Formula & Space group & Method & Result \\
\hline
hexagonal In1 Mn3 Sb5 & P6/mmm, No. 191 & r2SCAN & band centre from the Fermi level (filled shells, Sb 5s) -9.34 eV; electrons per atom (filled shells, Sb 5p) 3.4; band centre from the Fermi level (filled shells, Sb 5p) -3.19 eV \\
tetragonal Sb1 Te4 Y5 & I4/mmm, No. 139 & r²SCAN+rVV10 & band centre from the Fermi level (filled shells, Te 5s) -12.76 eV; electrons per atom (filled shells, Te 5p) 4.5; band centre from the Fermi level (filled shells, Te 5p) -4.44 eV \\
orthorhombic Mn1 Sn3 Te4 & Cmmm, No. 65 & r²SCAN+rVV10 & band centre from the Fermi level (filled shells, Te 5s) -11.85 eV; electrons per atom (filled shells, Te 5p) 4.5; band centre from the Fermi level (filled shells, Te 5p) -3.34 eV \\
rhombohedral As2 Hf1 Sc1 & R-3m, No. 166 & r2SCAN & band centre from the Fermi level (filled shells, As 4p) -3.84 eV \\
monoclinic Ce1 Na3 Rh2 Se6 & C2/m, No. 12 & r2SCAN & band centre from the Fermi level (filled shells, Se 4p) -3.56 eV \\
orthorhombic Np2 Rb3 S7 & Cmmm, No. 65 & r²SCAN+rVV10 & band centre from the Fermi level (filled shells, S 3p) -2.17 eV \\
Hg2SnS & P21/m & r²SCAN+rVV10 & band centre from the Fermi level (filled shells, S 3p) -3.67 eV \\
orthorhombic Cs1 Mn1 Se3 Zr1 & Cmcm, No. 63 & r²SCAN+rVV10 & band centre from the Fermi level (filled shells, Se 4p) -3.83 eV \\
hexagonal Mn12 P7 U2 & P-6, No. 174 & r2SCAN & band centre from the Fermi level (filled shells, P 3p) -4.82 eV \\
Cs3LiPu2Br9 & P-3m1 & r²SCAN+U & band centre from the Fermi level (filled shells, Br 4p) -4.42 eV \\
NbVCAs & P63mc & r2SCAN & band centre from the Fermi level (filled shells, As 4s) -11.94 eV; electrons per atom (filled shells, As 4p) 3.6; band centre from the Fermi level (filled shells, As 4p) -4.10 eV \\
tetragonal Bi2 Cd1 Ge1 & I-42d, No. 122 & r²SCAN+rVV10 & band centre from the Fermi level (filled shells, Bi 6s) -11.13 eV; electrons per atom (filled shells, Bi 6p) 3.6; band centre from the Fermi level (filled shells, Bi 6p) -2.55 eV \\
cubic Cr4 Cu1 Se8 Tl1 & F-43m, No. 216 & r2SCAN & band centre from the Fermi level (filled shells, Cr 3d) -2.30 eV; electrons per atom (filled shells, Se 4p) 4.6; band centre from the Fermi level (filled shells, Se 4p) -3.09 eV \\